First-principles data

We ran PET-OMAD-S (machine-learned potential) on tetragonal hafnia (under +3% shear between [100] and [001]) and found that its E_strained − E_unstrained is 0.828 meV atom⁻¹ and its stress in shear is 0.795 GPa.
We ran SevenNet-0+D3(BJ) (machine-learned potential) on Y2OTe2 in P-6m2 (-1% uniaxial deformation along [0001]) and found that its E_strained − E_unstrained is 1.128 meV atom⁻¹ and its axial stress under uniaxial loading (tensile positive) is -1.360 GPa.
When zinc blende aluminum phosphide in F-43m (+2.4% (110) biaxial strain, out-of-plane dimension fixed) is calculated with TPSS, the E_strained − E_unstrained is 14.70 meV atom⁻¹ and the mean in-plane stress σ∥ (positive = tensile) is 4.552 GPa.
We ran GGA-PBEsol on SiSe2 (silicon diselenide) in C2 (biaxially strained by -2% in the (001) plane) and found that its E_strained − E_unstrained is 4.651 meV atom⁻¹ and its mean in-plane stress σ∥ (positive = tensile) is -1.062 GPa.
We ran DFT-LDA on Al3Ni5 in Cmmm (biaxially strained by -2% in the (001) plane) and found that its E_strained − E_unstrained is 9.441 meV atom⁻¹ and its mean in-plane stress σ∥ (positive = tensile) is -7.089 GPa.
When ordered W0.5Mo0.5Ge0.5Si1.5 in Amm2 (-0.75% uniaxial deformation along [001]) is calculated with GGA-PBE, the E_strained − E_unstrained is 1.049 meV atom⁻¹ and the axial stress under uniaxial loading (tensile positive) is -3.303 GPa.
We ran GGA-PBEsol on InGaAlN3 in P3m1 (+1.5% biaxial strain in the (0001) plane) and found that its E_strained − E_unstrained is 5.591 meV atom⁻¹ and its mean in-plane stress σ∥ (positive = tensile) is 4.843 GPa.
When Ta3NbC4 in Pm-3m (+1.6% biaxial strain in the (001) plane) is calculated with SevenNet-l3i5 (machine-learned potential), the E_strained − E_unstrained is 12.62 meV atom⁻¹ and the mean in-plane stress σ∥ (positive = tensile) is 10.89 GPa.
When ordered PbS0.2Se0.8 in I4/mmm (biaxially strained by -2.25% in the (110) plane) is calculated with GFN1-xTB (tight binding), the E_strained − E_unstrained is 25.65 meV atom⁻¹ and the mean in-plane stress σ∥ (positive = tensile) is -7.557 GPa.
We ran PET-MAD-S 1.6 (machine-learned potential) on ordered In0.5Ga0.5P in P3m1 (-1% uniaxial deformation along [1-100]) and found that its E_strained − E_unstrained is 0.735 meV atom⁻¹ and its axial stress under uniaxial loading (tensile positive) is -1.025 GPa.
When Sn4PdAu3 in P2/m (-1% uniaxial deformation along [100]) is calculated with PET-OMat-S (machine-learned potential), the E_strained − E_unstrained is 0.682 meV atom⁻¹ and the axial stress under uniaxial loading (tensile positive) is -0.969 GPa.
When I2O5 in P21/c (+3% biaxial strain in the (010) plane) is calculated with r²SCAN, the E_strained − E_unstrained is 4.130 meV atom⁻¹ and the mean in-plane stress σ∥ (positive = tensile) is 1.314 GPa.
We ran DFT-LDA on ordered Hg0.25Mg0.75S0.5Se0.5 in P3m1 (biaxially strained by -1% in the (11-20) plane) and found that its E_strained − E_unstrained is 1.048 meV atom⁻¹ and its mean in-plane stress σ∥ (positive = tensile) is -0.664 GPa.
We ran GFN1-xTB (tight binding) on NbWMo2S8 in P3m1 (+2.25% biaxial strain in the (0001) plane) and found that its E_strained − E_unstrained is 10.22 meV atom⁻¹ and its mean in-plane stress σ∥ (positive = tensile) is 3.982 GPa.
We ran GGA-PBEsol on CdZn3Mg2O6 in Cm (-3% uniaxial deformation along [010]) and found that its E_strained − E_unstrained is 4.018 meV atom⁻¹ and its axial stress under uniaxial loading (tensile positive) is -3.363 GPa.
When a two-dimensional crystal of MoTe2 (molybdenum ditelluride) (biaxial in-plane strain ε = +1.2%) is calculated with r²SCAN, the E_strained − E_unstrained is 3.382 meV atom⁻¹ and the avg. in-plane σ2D (tension > 0) is 1.252 N/m.
We ran PET-OMat-S+D3(BJ) (machine-learned potential) on In2S3 (indium(III) sulfide) in R-3m (biaxially strained by +1.5% in the (0001) plane) and found that its E_strained − E_unstrained is 4.080 meV atom⁻¹ and its mean in-plane stress σ∥ (positive = tensile) is 1.940 GPa.
We ran DFT-LDA on titanium dioxide-II (+1.6% uniaxial deformation along [001]) and found that its E_strained − E_unstrained is 2.211 meV atom⁻¹ and its axial stress under uniaxial loading (tensile positive) is 4.507 GPa.
When Ni5PdFeMn in Amm2 (+3% (001) biaxial strain, out-of-plane dimension fixed) is calculated with PET-OMat-S (machine-learned potential), the E_strained − E_unstrained is 23.64 meV atom⁻¹ and the mean in-plane stress σ∥ (positive = tensile) is 9.989 GPa.
When TiBe3 in R-3m (+0.8% uniaxial deformation along [11-20]) is calculated with CHGNet 0.3.0 (machine-learned potential), the E_strained − E_unstrained is 0.267 meV atom⁻¹ and the axial stress under uniaxial loading (tensile positive) is 1.059 GPa.
When Ni3PtSi4 in Pm (under +3.38% shear between [100] and [010]) is calculated with SevenNet-l3i5 (machine-learned potential), the E_strained − E_unstrained is 3.488 meV atom⁻¹ and the stress in shear is 2.550 GPa.
When a two-dimensional crystal of GaS (gallium(II) sulfide) (uniaxial strain of -0.75% in the sheet plane, transverse to the shortest primitive vector) is calculated with GGA-PBEsol, the E_strained − E_unstrained is 0.497 meV atom⁻¹ and the uniaxial stress (tension positive) is -0.644 N/m.
When 18H-silicon carbide in P3m1 (biaxially strained by -2% in the (11-20) plane) is calculated with Tersoff (force field), the E_strained − E_unstrained is 15.16 meV atom⁻¹ and the mean in-plane stress σ∥ (positive = tensile) is -12.47 GPa.
When ordered Cd0.5Zn0.5Te in R3m (-2.25% (0001) biaxial strain, out-of-plane dimension fixed) is calculated with GGA-PBEsol, the E_strained − E_unstrained is 10.59 meV atom⁻¹ and the mean in-plane stress σ∥ (positive = tensile) is -2.522 GPa.
When GeSiO4 in P21 (+1% biaxial strain in the (001) plane) is calculated with PET-MAD-S 1.6 (machine-learned potential), the E_strained − E_unstrained is 0.423 meV atom⁻¹ and the mean in-plane stress σ∥ (positive = tensile) is 0.487 GPa.
When Ga5AsSb4 in I-4m2 (-1% biaxial strain in the (110) plane) is calculated with MACE-MPA-0 (machine-learned potential), the E_strained − E_unstrained is 1.202 meV atom⁻¹ and the mean in-plane stress σ∥ (positive = tensile) is -0.678 GPa.
When Ni3Al4 in C2/m (+1.2% biaxial strain in the (100) plane) is calculated with EAM (force field), the E_strained − E_unstrained is 2.272 meV atom⁻¹ and the mean in-plane stress σ∥ (positive = tensile) is 2.119 GPa.
We ran GGA-PBEsol on ordered AlP0.25Sb0.75 in P-4m2 (under +3% shear between [001] and [110]) and found that its E_strained − E_unstrained is 2.978 meV atom⁻¹ and its stress in shear is 1.185 GPa.
When ordered Ge0.4Si0.6 in R-3m (biaxially strained by +4.5% in the (11-20) plane) is calculated with GFN1-xTB (tight binding), the E_strained − E_unstrained is 40.66 meV atom⁻¹ and the mean in-plane stress σ∥ (positive = tensile) is 5.778 GPa.
We ran PET-OMAD-S (machine-learned potential) on YScInN3 in I4mm (-2% biaxial strain in the (100) plane) and found that its E_strained − E_unstrained is 12.19 meV atom⁻¹ and its mean in-plane stress σ∥ (positive = tensile) is -7.812 GPa.
We ran MACE-MPA-0 (machine-learned potential) on RuPbO4 in P-42_1m (-3% (100) biaxial strain, out-of-plane dimension fixed) and found that its E_strained − E_unstrained is 22.02 meV atom⁻¹ and its mean in-plane stress σ∥ (positive = tensile) is -9.554 GPa.
When ordered Ta0.5Nb0.5MoAl6 in Pmmm (-3.6% strain along [100], no Poisson relaxation) is calculated with MACE-MPA-0 (machine-learned potential), the E_strained − E_unstrained is 15.40 meV atom⁻¹ and the axial stress under uniaxial loading (tensile positive) is -9.277 GPa.